compound & space group & functional & remark & mixing enthalpy with respect to Pmm2 Ag$_3$Pb$_3$AuSb and Pmm2 Ag$_3$Pb$_3$AuBi [meV per atom] \\
\hline
Ag6Pb6Au2BiSb & Amm2 & DFT (PBE) & doubtful: it includes the strain energy of another functional's geometry & 1.584 \\